Simulation summary

formula; symmetry; functional; remark; maximum zone-center phonon frequency (no LO-TO splitting) [cm^-1]
Ru5Ni; #155; PBEsol; without LO-TO splitting; 266
Pd2Au3Sn2; #12; PET-OMat-S (machine-learned potential); without LO-TO splitting; 159
NiSbAs; Pmn21; PBEsol; without LO-TO splitting; 268
FrCrSe2; #166; PBEsol; without LO-TO splitting; 246
RaAg2SnSe4; #23; PBEsol; without LO-TO splitting; 228
PdSeI2; #2; MACE-MPA-0+D3(BJ) (machine-learned potential); without LO-TO splitting; 206
NbMo4; #69; PET-MAD-S 1.6 (machine-learned potential); without LO-TO splitting; 213
ScZr2N3; #164; SevenNet-0 (machine-learned potential); without LO-TO splitting; 569
Y5SnS4; I4/m; PBEsol; without LO-TO splitting; 289
Rb4PtAs2; #166; PET-OMat-S (machine-learned potential); without LO-TO splitting; 249
Ti5Co7; #164; MACE-MPA-0 (machine-learned potential); without LO-TO splitting; 346
TaNb2WC4; #160; PBEsol; without LO-TO splitting; 679
Ca2MoO5; #5; PET-OMAD-S (machine-learned potential); without LO-TO splitting; 789
MgYPd; #62; PET-MAD-S 1.6 (machine-learned potential); without LO-TO splitting; 267
Hg3Zn2SeTe4; #44; Stillinger-Weber (force field); without LO-TO splitting; 288
InBSb2; #156; MACE-MPA-0 (machine-learned potential); without LO-TO splitting; 457